Calculations on the reaction CH2C(C)CHO* + O* → CH2C(C)CO* + OH* on the Ru(10-15) surface with harmonic transition-state theory on rev-vdW-DF2 (remark: this method missed its lab check on barriers) yield a log10 of the forward rate constant in site⁻¹ s⁻¹ at 200 °C and unit coverages of -4.1, a log10 of the forward rate constant in site⁻¹ s⁻¹ at 300 °C and unit coverages of -1.1, a log10 of the forward rate constant in site⁻¹ s⁻¹ at 400 °C and unit coverages of 1.0 and a log10 of the backward rate constant in site⁻¹ s⁻¹ at 300 °C and unit coverages of 0.7.
With harmonic transition-state theory on optB88-vdW//rev-vdW-DF2, we obtain for the reaction MoO2Cl2* + Si* → MoO2Cl* + SiCl* on Mo(110) precovered with 16.9 Si per nm² (1.12 nm² cell) (remark: the same calculation in rev-vdW-DF2 missed its lab check on clean surfaces' barriers; the surface itself rearranges; the layer rearranges into a higher form than its reference, and a lower one may exist; a ligand has nearly left the adsorbed molecule) a log10 of the forward rate constant in site⁻¹ s⁻¹ at 200 °C and unit coverages of 3.5, a log10 of the forward rate constant in site⁻¹ s⁻¹ at 300 °C and unit coverages of 5.0 and a log10 of the forward rate constant in site⁻¹ s⁻¹ at 400 °C and unit coverages of 6.1.